Simulation summary

Within r²SCAN, orthorhombic SrCa3Lu8O16 in Pmn2_1 is found to have a formation energy of -3.64 eV/atom. orthorhombic Ag2CuAsS4 in Pmn2_1 was studied in r²SCAN, where its density equals 4.79 g/cm³, its energy above competing phases equals 25 meV/atom and its cohesive energy equals 3.22 eV/atom. SrBeBiH in R-3m (elements: metals) was studied in r²SCAN (remark: another defect is cheaper), where its energy of the cheapest swap of two unlike atoms equals 4.71 eV. In4Al4SbAs7 in P2221 was studied in r2SCAN+rVV10, where its volume equals 26.0 Å³/atom. Within HSE, tetragonal Ba4CaHg2Si2 in I4/mcm is found to have a theoretical band gap of 0.00 eV. tetragonal LiSc2Ti2N5 in P4_1 was studied in r²SCAN, where its bulk modulus equals 193 GPa. Within r²SCAN, hexagonal Hf2BP in P6_3/mmc is found to have a formation energy of -1.07 eV/atom. tetragonal Mg2PtAu in P4/mmm was studied in r²SCAN, where its formation energy equals -0.74 eV/atom.